Simulation summary

Crystal; Case; Functional; Remark; Result
reaction Ir(MeCp)(cod)* → Ir(MeCp)* + cod* on Ir(211); cod: 1,5-cyclooctadiene; RPBE//rev-vdW-DF2; this method puts whole depositions too far uphill; reaction energy E_rxn, non-interacting separate adsorbates -2.03 eV
Si₀.₅Ge₀.₅(001)-(2×1) with H background coverage around the reaction site, fully strained to Si (−2.0%); reaction Ge2H6(g) → GeH3* + GeH3* (dissociative adsorption) at the two atoms of one dimer (bare Ge and bare Ge), surface cell area 2.36 nm²; r2SCAN+rVV10; "not checked against measurements; one random arrangement of the alloy; other bonds change too; the product isn't quite the equation's"; E_rxn (product vs. separated reactants) -0.77 eV
HCO* ⟶ CO* + H* at the Si-terminated (011) facet of PtSi (lattice constants b < a < c); -; optB88-vdW//rev-vdW-DF2; not checked against measurements; reaction energy E_rxn, non-interacting separate adsorbates -0.05 eV
CH₂CC* ⟶ CHCC* + H* at the Si-terminated (011) facet of IrSi (lattice constants b < a < c); -; optB88-vdW//rev-vdW-DF2; not checked against measurements; reaction energy E_rxn, non-interacting separate adsorbates 0.56 eV
dissociation of adsorbed cyclo[CH(SiI₂)CHCHCHCH] into adsorbed Cp and SiI₂ on the Si-terminated TiSi(210) surface (lattice parameters b < c < a); -; rev-vdW-DF2; "not checked against measurements; a bond is so stretched that an adsorbate may be little more than its pieces"; reaction energy E_rxn, non-interacting separate adsorbates -0.38 eV
the reaction SiH2OC(CH3)(CHC(CH3)(O))* → SiHOC(CH3)(CHC(CH3)(O))* + H* on Co(0001); -; rev-vdW-DF2; not checked against measurements; reaction energy E_rxn, non-interacting separate adsorbates -0.16 eV
2×1-reconstructed clean Si(001); reaction Sn (adatom) + Si (top layer) → Sn (top layer) + Si (adatom) (an adatom's exchange into the top layer), surface cell area 2.36 nm²; HSE06-D3(BJ)//r2SCAN+rVV10; "not checked against measurements; a bare dimer is flat rather than buckled in some state; its electronic state is in doubt"; reaction energy 0.23 eV
the reaction Al(CH3)F2* → Al(CH3)F* + F* on Al-terminated Al3Ti(110); -; r2SCAN+rVV10//rev-vdW-DF2; this method puts whole depositions too far uphill; reaction energy E_rxn, non-interacting separate adsorbates 0.51 eV